Simulation summary

Q: What does GGA-PBEsol give for CdZn3SSe3 in R3m, no. 160?
A: The K0 is 64 GPa.

Q: What does MACE-MPA-0 (machine-learned potential) give for Ce2CuS4 in I4/mmm, no. 139?
A: The K0 is 71 GPa.

Task: estimate the PBE+D3(BJ) result for NaAgSe in P4/nmm, no. 129.
Answer: K0 44 GPa

Q: What does SevenNet-0 (machine-learned potential) give for ScLuAlInO6 in R3, no. 146?
A: The K0 is 131 GPa.